Simulation summary

[GW (G₀W₀@PBE)] sodium yttrium fluoride (R-3m, #166): calculated smallest direct gap = 10.12 eV
[PBE+D3(BJ)] PtHfS2Se2 (Pm, #6), shear strain of +4.5% between the [010] and [100] directions (remark: without LO-TO splitting): highest zone-center phonon = 328 cm-1
[DFT (PBEsol)] FeCo (Cmmm, #65): density of states within about 0.2 eV of the Fermi level = 0.858 states/eV per atom, mean Fermi velocity = 3.673 10⁵ m/s, spin polarisation near the Fermi level = -63.88 %, largest spin moment on one atom = 2.625 μB, energy relative to the Amm2 structure = 0.36 meV/atom [lab value: Fe0.5Co0.5 (B2, Pm-3m): ordered moment = 3 μB (for Fe, ordered alloy, approximate value, polarised neutron diffraction)]
[GFN1-xTB (tight binding)] ordered AlAs0.25P0.75 (P-43m, #215) (remark: without LO-TO splitting): highest zone-center phonon = 380 cm-1
[DFT (PBE)] InAl2GaO6 (R3), +1% biaxial strain in the (0001) plane: lattice constant a = 5.120 Å, lattice constant c = 13.41 Å, density = 5.474 g/cm³, mean distance to the nearest neighbour = 1.937 Å, shortest distance from O to its first shell of neighbours = 1.899 Å, longest distance from O to its first shell of neighbours = 2.106 Å
[r2SCAN meta-GGA] AlIn3Sb2As2 (C2, #5), (100) in-plane biaxial strain of -0.8%: volume = 29.9 Å³/atom
[MACE-MPA-0 (machine-learned potential)] PbSnHfZrO6 (F-43m): volume = 14.5 Å³/atom
[SevenNet-l3i5 (machine-learned potential)] ordered Sn0.25Si0.75 (Pm, #6): volume = 23.9 Å³/atom
[DFT (PBEsol)] NiCoFe2 (Pmmm, #47): density of states within about 0.2 eV of the Fermi level = 1.100 states/eV per atom, mean Fermi velocity = 2.800 10⁵ m/s, spin polarisation near the Fermi level = -37.72 %, largest spin moment on one atom = 2.489 μB
[revPBE+D3(BJ)] Zn3Sb2O8 (P2_1/c, #14): volume = 13.4 Å³/atom
[r2SCAN meta-GGA] orthorhombic zinc silicon nitride, +1.5% strain along the [100] axis, no transverse cell relaxation: hole mass (harmonic mean over directions) = 1.139 m_e, energy relative to the unstrained cell = 2.657 meV/atom, uniaxial stress, positive in tension = 5.765 GPa
[PET-OMat-S+D3(BJ) (machine-learned potential)] LaMg4NaSb4 (P2/m, #10): lowest optical phonon at the zone centre (negative if imaginary) = 59.52 cm⁻¹